Simulation summary

CsGeBr2F in Cm; r2SCAN+rVV10; conduction-band effective mass 0.46 m_0
Ba<sub>2</sub>InIrO<sub>6</sub> in C2/m; DFT (r2SCAN); size of the spin moment per iridium atom with spin-orbit interaction included 0.72 Bohr magnetons; size of the spin moment per oxygen atom with spin-orbit interaction included 0.10 Bohr magnetons; total spin moment (SOC included) 1.72 μB per formula unit
F<sub>12</sub>MnTa<sub>2</sub> in P-1; hybrid DFT (HSE06); max abs(m) in Mn atomic spheres 4.28 Bohr magnetons
As<sub>2</sub>BiLa<sub>6</sub>S<sub>3</sub> in C2/m; r2SCAN+rVV10; nearest-neighbour bond length d(La–S) 2.94 Å; nearest-neighbour bond length d(La–As) 3.03 Å; nearest-neighbour bond length d(La–Bi) 3.17 Å
Ca4AgInN2 in Amm2; hybrid DFT (HSE06); theoretical SOC-corrected band gap 0.00 eV
Ca2N in R-3m; r2SCAN+rVV10; ε<sub>2</sub> at 0.5 eV excluding the intraband (Drude) term 0.00; ε<sub>2</sub> at 0.75 eV excluding the intraband (Drude) term 0.00; ε<sub>2</sub> at 1 eV excluding the intraband (Drude) term 0.00; ε<sub>2</sub> at 1.25 eV excluding the intraband (Drude) term 0.00; ε<sub>2</sub> at 1.5 eV excluding the intraband (Drude) term 0.02; ε<sub>2</sub> at 2 eV excluding the intraband (Drude) term 1.7
Au<sub>2</sub>GaMg<sub>3</sub> in P4/mmm; DFT (r2SCAN); average partial charge on magnesium by Bader partitioning 1.60 e; average partial charge on gold by Bader partitioning -1.75 e; average partial charge on gallium by Bader partitioning -1.30 e
Pd<sub>8</sub>Ti<sub>2</sub>Zr in C2/m; DFT (r2SCAN); average atomic basin volume of zirconium from Bader analysis 12.6 Å³; average atomic basin volume of titanium from Bader analysis 9.5 Å³; average atomic basin volume of palladium from Bader analysis 17.3 Å³